Mg2MnSe3 (Imm2) was studied in HSE06, where its calculated band gap equals 3.4 eV.
BaAuGe (P63/mmc) was studied in r2SCAN, where its net spin moment (with spin-orbit coupling) equals 0.17 μB per formula unit.
Within r2SCAN, BaLaGe (P4/nmm) is found to have a states at the Fermi level per eV per atom of its element (Ba 5d) of 0.24, a states at the Fermi level per eV per atom of its element (La 5d) of 0.57, a states at the Fermi level per eV per atom of its element (La 4f) of 0.055, a states at the Fermi level per eV per atom of its element (Ge 4s) of 0.014 and a states at the Fermi level per eV per atom of its element (Ge 4p) of 0.18.
V6InSb (Pm-3) was studied in r2SCAN (remark: With all its spins parallel, the crystal lies 49 meV per spin above this order in r2SCAN, which is far less than in the model. So its spins don't follow the model, and none of these values can be relied on), where its Curie Weiss temperature equals -2560 K.
Within r2SCAN, Hf4SiC2P (P-6m2) is found to have a mean Bader basin volume (Hf) of 12.5 Å³, a mean Bader basin volume (Si) of 23.1 Å³, a mean Bader basin volume (C) of 14.4 Å³ and a mean Bader basin volume (P) of 20.6 Å³.
AlNb2Te4 (P21/c) was studied in r2SCAN+rVV10, where its mean Bader charge (Al) equals 1.16 e, its mean Bader charge (Nb) equals 0.97 e and its mean Bader charge (Te) equals -0.77 e.
Within r2SCAN+rVV10 shifted to the HSE06 gap, C14H10AgN5O3S2 (P2/c) is found to have an onset of direct absorption at 1 per μm of 3.11 eV, a calculated onset above band gap of 0.26 eV, an onset of direct absorption at 10 per μm of 3.26 eV, a direct absorption at 589 nm of 0.00 per μm and an efficiency of an ideal solar cell 0.5 μm thick by direct absorption of 2.6 %.
Within r2SCAN, CaAu2Ga2 (I4/mmm) is found to have a states at Fermi level with spin-orbit coupling of 0.44 per eV per atom.